DFT results

compound & space group & functional & remark & electron effective mass [m_0] \\
\hline
orthorhombic Mg$_2$PtO$_4$ & Cmmm, #65 & PBEsol & doubtful & 0.75 \\